DFT results

compound & space group & system & theory & H$_{2}$O adsorption energy E$_{ads}$ by machine-learned force field (MLFF-optimised geometry, not re-optimised with DFT) [eV] & NH$_{3}$ adsorption energy E$_{ads}$ by machine-learned force field (MLFF-optimised geometry, not re-optimised with DFT) [eV] & E$_{ads}$(H$_{2}$O) − E$_{ads}$(NH$_{3}$) (MLIP energies, MLIP-relaxed geometry, no DFT relaxation) [eV] \\
\hline
rhombohedral Mn$_{2}$Co$_{8}$Pt$_{10}$B (manganese cobalt platinum boride) & R$\bar{3}$m & (0001) face, slab: large & learned potential, on a structure that it relaxed and DFT didn't & -0.70 & -1.46 & 0.75 \\
tetragonal ReAg$_{63}$Al$_{8}$ intermetallic & I4/mmm & (301) face, slab: large & learned potential, on a structure that it relaxed and DFT didn't & -0.50 & -0.87 & 0.37 \\
tetragonal IrAg$_{71}$Al$_{8}$ intermetallic & P4/m & (211) face, slab: large & learned potential, on a structure that it relaxed and DFT didn't & -0.50 & -0.88 & 0.38 \\
MoOsB4 & Pmma & (001) surface, slab: large & learned potential, on a structure that it relaxed and DFT didn't & -0.59 & -1.31 & 0.71 \\